Simulation summary

Ca2SnO4 (Pccn) / r2SCAN meta-GGA / mean Bader charge (Ca) 1.59 e / mean Bader charge (Sn) 2.55 e / mean Bader charge (O) -1.43 e
Al₃PtZr₃Si₂ (P-62m, hexagonal) / r2SCAN meta-GGA / mean Bader charge (Zr) 1.40 e / mean Bader charge (Pt) -3.84 e / mean Bader charge (Al) 1.56 e / mean Bader charge (Si) -2.51 e
ordered Hg₀.₂₅Zn₀.₇₅CO₃ (R32, rhombohedral) / r2SCAN meta-GGA / mean Bader charge (Hg) 1.23 e / mean Bader charge (Zn) 1.47 e / mean Bader charge (C) 2.38 e / mean Bader charge (O) -1.27 e
InY₂ (P-62m, hexagonal) / r2SCAN meta-GGA / mean Bader charge (Y) 1.24 e / mean Bader charge (In) -2.48 e
Cu₂CsH₃ (Cmcm, orthorhombic) / r2SCAN meta-GGA / mean Bader charge (Cs) 0.78 e / mean Bader charge (Cu) 0.23 e / mean Bader charge (H) -0.41 e
Rb6UMo4O18 (C2/c) / r2SCAN meta-GGA / mean Bader charge (Rb) 0.90 e / mean Bader charge (U) 3.04 e / mean Bader charge (Mo) 2.67 e / mean Bader charge (O) -1.06 e
Re₃Te₈Cl₃ (P2₁2₁2, orthorhombic) / r2SCAN+rVV10 / mean Bader charge (Re) 0.27 e / mean Bader charge (Te) 0.11 e / mean Bader charge (Cl) -0.57 e
C17H18N2O (P-1) / r2SCAN+rVV10 / mean Bader charge (C) 0.17 e / mean Bader charge (H) 0.05 e / mean Bader charge (O) -1.19 e / mean Bader charge (N) -1.29 e
Rh₄La₂GeAs₃ (P-4m2, tetragonal) / r2SCAN meta-GGA / mean Bader charge (La) 1.59 e / mean Bader charge (Rh) -0.56 e / mean Bader charge (Ge) 0.10 e / mean Bader charge (As) -0.35 e
GaIr₂Ca₈ (C2/m, monoclinic) / r2SCAN meta-GGA / mean Bader charge (Ca) 1.16 e / mean Bader charge (Ir) -3.34 e / mean Bader charge (Ga) -2.60 e
Ba₃SiF (C2/m, monoclinic) / r2SCAN+rVV10 / mean Bader charge (Ba) 0.86 e / mean Bader charge (Si) -1.69 e / mean Bader charge (F) -0.90 e
Y3SbSe (Pnma) / r2SCAN+rVV10 / mean Bader charge (Y) 1.28 e / mean Bader charge (Sb) -2.10 e / mean Bader charge (Se) -1.74 e
RbNaRuO3 (C2/c) / r2SCAN meta-GGA / mean Bader charge (Rb) 0.83 e / mean Bader charge (Na) 0.88 e / mean Bader charge (Ru) 1.60 e / mean Bader charge (O) -1.10 e
RbCsSiOSeS (C2/m, monoclinic) / r2SCAN+rVV10 / mean Bader charge (Cs) 0.83 e / mean Bader charge (Rb) 0.82 e / mean Bader charge (Si) 2.91 e / mean Bader charge (O) -1.69 e / mean Bader charge (Se) -1.39 e / mean Bader charge (S) -1.47 e
BaMgAu4Sn2 (R-3m) / r2SCAN meta-GGA / mean Bader charge (Ba) 1.34 e / mean Bader charge (Mg) 1.64 e / mean Bader charge (Au) -0.98 e / mean Bader charge (Sn) 0.46 e
CaTl₂Cs₂Cl₆ (C2/m, monoclinic) / r2SCAN+rVV10 / mean Bader charge (Cs) 0.86 e / mean Bader charge (Tl) 0.73 e / mean Bader charge (Ca) 1.60 e / mean Bader charge (Cl) -0.79 e
Ir₂Y₃Si₂ (Cmcm, orthorhombic) / r2SCAN meta-GGA / mean Bader charge (Y) 1.64 e / mean Bader charge (Ir) -2.26 e / mean Bader charge (Si) -0.20 e
Zn₃NiHf₄ (P4/mmm, tetragonal) / r2SCAN meta-GGA / mean Bader charge (Hf) 1.15 e / mean Bader charge (Ni) -1.38 e / mean Bader charge (Zn) -1.08 e
C₁₃H₁₆O₂ (P-1, triclinic) / r2SCAN+rVV10 / mean Bader charge (C) 0.14 e / mean Bader charge (H) 0.02 e / mean Bader charge (O) -1.09 e
ordered BaMg₂Sn₀.₅Ge₁.₅ (P-4m2, tetragonal) / r2SCAN meta-GGA / mean Bader charge (Ba) 1.20 e / mean Bader charge (Mg) 1.48 e / mean Bader charge (Sn) -1.46 e / mean Bader charge (Ge) -2.28 e
Y4PtS2 (Cmcm) / r2SCAN meta-GGA / mean Bader charge (Y) 1.58 e / mean Bader charge (Pt) -2.91 e / mean Bader charge (S) -1.70 e
SrIrIn (Pnma) / r2SCAN meta-GGA / mean Bader charge (Sr) 1.32 e / mean Bader charge (Ir) -1.60 e / mean Bader charge (In) 0.27 e
chalcopyrite MgSnAs2 (I-42d) / r2SCAN+rVV10 / mean Bader charge (Mg) 1.59 e / mean Bader charge (Sn) 0.85 e / mean Bader charge (As) -1.22 e
TiCoF₆ (C2/m, monoclinic) / r2SCAN+U / mean Bader charge (Co) 1.62 e / mean Bader charge (Ti) 2.61 e / mean Bader charge (F) -0.70 e
C₅H₄MnN₂O₅ (P2₁, monoclinic) / r2SCAN+rVV10 / mean Bader charge (Mn) 1.61 e / mean Bader charge (C) 1.10 e / mean Bader charge (O) -1.28 e / mean Bader charge (N) -1.33 e / mean Bader charge (H) 0.50 e
Nd₂TeS₂ (P-3m1, trigonal) / r2SCAN+rVV10 / mean Bader charge (Nd) 1.91 e / mean Bader charge (Te) -1.26 e / mean Bader charge (S) -1.28 e
PbBa₃Cl₄F₄ (P4mm, tetragonal) / r2SCAN meta-GGA / mean Bader charge (Ba) 1.67 e / mean Bader charge (Pb) 1.53 e / mean Bader charge (Cl) -0.79 e / mean Bader charge (F) -0.84 e
TiP3TeO12 (R3c) / r2SCAN meta-GGA / mean Bader charge (Ti) 2.49 e / mean Bader charge (P) 3.90 e / mean Bader charge (Te) 3.09 e / mean Bader charge (O) -1.44 e
NbMn₃O₈ (Cc, monoclinic) / r2SCAN+U / mean Bader charge (Mn) 1.95 e / mean Bader charge (Nb) 2.86 e / mean Bader charge (O) -1.09 e
Cu3Au12In (P4/mmm) / r2SCAN meta-GGA / mean Bader charge (Cu) 0.42 e / mean Bader charge (Au) -0.18 e / mean Bader charge (In) 0.93 e
Na₂AlCO₇P (P2₁/m, monoclinic) / r2SCAN meta-GGA / mean Bader charge (Na) 0.90 e / mean Bader charge (Al) 2.61 e / mean Bader charge (C) 2.38 e / mean Bader charge (P) 3.90 e / mean Bader charge (O) -1.53 e
ZnPd₁₂La₄ (Im-3m, cubic) / r2SCAN meta-GGA / mean Bader charge (La) 1.54 e / mean Bader charge (Pd) -0.53 e / mean Bader charge (Zn) 0.24 e